Calculated properties

- orthorhombic AlB$_2$Li$_2$ [Cmmm]: r2SCAN atomic volume 11.7 Å3/atom
- trigonal B$_{30}$C$_6$CaMg$_2$N$_{24}$ [P$\bar{3}$]: r2SCAN atomic volume 9.5 Å3/atom
- orthorhombic NO$_4$ScZr$_2$ [Cmcm]: r2SCAN atomic volume 13.9 Å3/atom
- ScIn(NH2)S2Cl [P21/m]: HSE06+D3 atomic volume 16.3 Å3/atom